Calculated properties

Within rVV10, WF$_3$ (tungsten trifluoride) (C2/m, no. 12) is found to have a lowest Γ-point phonon frequency excluding acoustic modes (imaginary reported as negative) of 174.7 cm-1.
Within r²SCAN, Ge$_9$C (R3m, no. 160) (-1.6% uniaxial strain along [0001]) is found to have a lowest Γ-point phonon frequency excluding acoustic modes (imaginary reported as negative) of 50.71 cm-1.
Within EAM (force field), TiNiCuAl (F$\bar{4}$3m, no. 216) (+1% biaxial strain in the (001) plane) is found to have a lowest Γ-point phonon frequency excluding acoustic modes (imaginary reported as negative) of 161.1 cm-1.
B2 iron monosilicide (-1% biaxial strain in the (110) plane) was studied in CHGNet 0.3.0 (machine-learned potential), where its lowest Γ-point phonon frequency excluding acoustic modes (imaginary reported as negative) equals 68.28 cm-1.
Within r²SCAN, Ga$_2$Al$_2$AsP$_3$ (P3m1, no. 156) is found to have a lowest Γ-point phonon frequency excluding acoustic modes (imaginary reported as negative) of 62.54 cm-1.
Within r²SCAN, Ga$_5$N$_4$Sb (Imm2, no. 44) (on the lattice of Ga5N4As) is found to have a lowest Γ-point phonon frequency excluding acoustic modes (imaginary reported as negative) of 62.36 cm-1.
PtCo4Pd (P2/m) (on the lattice of MnCo4Pd) was studied in GGA-PBEsol, where its lowest Γ-point phonon frequency excluding acoustic modes (imaginary reported as negative) equals 96.02 cm-1.
Within HSE, MnRh$_2$Al$_3$ (P4/mmm, no. 123) (+3% biaxial strain in the (110) plane) is found to have a lowest Γ-point phonon frequency excluding acoustic modes (imaginary reported as negative) of 89.73 cm-1.
InAl$_4$P$_4$As (R3m, no. 160) (-2% uniaxial strain along [1-100]) was studied in r²SCAN, where its lowest Γ-point phonon frequency excluding acoustic modes (imaginary reported as negative) equals 50.60 cm-1, its orientationally averaged electronic relative permittivity ε$_r$,∞ equals 7.860 and its orientationally averaged refractive index in the long-wavelength limit equals 2.804.
Within rVV10, SnPb$_2$O$_4$ (P1, no. 1) is found to have a lowest Γ-point phonon frequency excluding acoustic modes (imaginary reported as negative) of 49.83 cm-1.
Within PET-OMat-S+D3(BJ) (machine-learned potential), Rb2HgTe (Fm-3m) is found to have a lowest Γ-point phonon frequency excluding acoustic modes (imaginary reported as negative) of 38.49 cm-1.
Within r²SCAN, CsLi$_2$BiBr$_6$ (R$\bar{3}$, no. 148) (+1% biaxial strain in the (10-10) plane) is found to have a lowest Γ-point phonon frequency excluding acoustic modes (imaginary reported as negative) of 29.26 cm-1, an orientationally averaged electronic relative permittivity ε$_r$,∞ of 2.998 and an orientationally averaged refractive index in the long-wavelength limit of 1.732.
BaCaLa$_2$Ir (P4/mmm, no. 123) was studied in PET-OMAD-S (machine-learned potential), where its lowest Γ-point phonon frequency excluding acoustic modes (imaginary reported as negative) equals 48.93 cm-1.
K4SSe (C2/m) was studied in rVV10, where its lowest Γ-point phonon frequency excluding acoustic modes (imaginary reported as negative) equals 59.43 cm-1.
CaCdSn (P63mc) was studied in HSE, where its lowest Γ-point phonon frequency excluding acoustic modes (imaginary reported as negative) equals 71.78 cm-1.
Within GGA-PBEsol, V$_2$Co$_3$ (I4/mmm, no. 139) (at 4 GPa) is found to have a lowest Γ-point phonon frequency excluding acoustic modes (imaginary reported as negative) of 104.2 cm-1.
Ca$_3$GaO (Pm$\bar{3}$m, no. 221) (-1.6% biaxial strain in the (001) plane) was studied in r²SCAN, where its lowest Γ-point phonon frequency excluding acoustic modes (imaginary reported as negative) equals 113.0 cm-1.
Within PET-OMAD-S (machine-learned potential), Cr$_4$Ru (I4/m, no. 87) is found to have a lowest Γ-point phonon frequency excluding acoustic modes (imaginary reported as negative) of 157.0 cm-1.
Within r2SCAN+D3(BJ), TeAsCl (P3m1, no. 156) is found to have a lowest Γ-point phonon frequency excluding acoustic modes (imaginary reported as negative) of 89.81 cm-1.
Within vdW-DF2, AgCuS (silver copper sulfide) (P6$_3$/mmc, no. 194) is found to have a lowest Γ-point phonon frequency excluding acoustic modes (imaginary reported as negative) of -48.49 cm-1.
Within r²SCAN, Ag$_2$AuSn$_2$ (P3m1, no. 156) (at 3 GPa) (remark: doubtful: the cells may differ in a second way, such as a distortion that only some of them made, so their differences needn't come from the stated change) is found to have a lowest Γ-point phonon frequency excluding acoustic modes (imaginary reported as negative) of 36.53 cm-1.
Within GGA-PBEsol, Zn$_3$PtSn$_8$ (Pm$\bar{3}$m, no. 221) is found to have a lowest Γ-point phonon frequency excluding acoustic modes (imaginary reported as negative) of 54.20 cm-1.
Within MACE-MPA-0+D3(BJ) (machine-learned potential), SiCl$_3$Br (Pmn2$_1$, no. 31) is found to have a lowest Γ-point phonon frequency excluding acoustic modes (imaginary reported as negative) of 12.85 cm-1.
Within r²SCAN, Cu2AlBSe4 (I-4) is found to have a lowest Γ-point phonon frequency excluding acoustic modes (imaginary reported as negative) of 69.24 cm-1.
ZrAgAu$_4$ (F$\bar{4}$3m, no. 216) (on the lattice of ZrAgCu4) was studied in HSE, where its lowest Γ-point phonon frequency excluding acoustic modes (imaginary reported as negative) equals -70.78 cm-1.
CuGaSiSe$_4$ (I$\bar{4}$, no. 82) was studied in GGA-PBEsol, where its lowest Γ-point phonon frequency excluding acoustic modes (imaginary reported as negative) equals 72.59 cm-1, its orientationally averaged electronic relative permittivity ε$_r$,∞ equals 8.934, its mean κ$_{lat}$ (T = 300 K) equals 7.019 W m⁻¹ K⁻¹, its lattice contribution to the thermal conductivity normal to the c axis at 300 K equals 6.117 W m⁻¹ K⁻¹, its c-axis component of the lattice thermal conductivity tensor at 300 K equals 8.823 W m⁻¹ K⁻¹ and its isotropic average of the lattice thermal conductivity tensor at 300 K in the absence of isotopic disorder equals 7.162 W m⁻¹ K⁻¹.
Within Stillinger-Weber (force field), CdHgSeTe (Pm, no. 6) (-1.6% uniaxial strain along [001]) is found to have a lowest Γ-point phonon frequency excluding acoustic modes (imaginary reported as negative) of 46.72 cm-1.
YCu$_3$As$_2$ (P$\bar{3}$m1, no. 164) (on the lattice of YCu3P2) was studied in r²SCAN, where its lowest Γ-point phonon frequency excluding acoustic modes (imaginary reported as negative) equals 110.8 cm-1.
Within rVV10, Sn$_3$S$_2$Se$_4$ (P3m1, no. 156) (+1% uniaxial strain along [0001], other dimensions held) is found to have a lowest Γ-point phonon frequency excluding acoustic modes (imaginary reported as negative) of 20.09 cm-1.
ReMoS$_3$Te (P3m1, no. 156) (at 1.5 GPa) was studied in rVV10, where its lowest Γ-point phonon frequency excluding acoustic modes (imaginary reported as negative) equals 27.44 cm-1.
IrClBr3 (Cc) was studied in rVV10 (remark: doubtful), where its lowest Γ-point phonon frequency excluding acoustic modes (imaginary reported as negative) equals 41.91 cm-1.
CaAg2Ge2 (I4/mmm) (-1% uniaxial strain along [110]) was studied in HSE, where its lowest Γ-point phonon frequency excluding acoustic modes (imaginary reported as negative) equals 66.87 cm-1.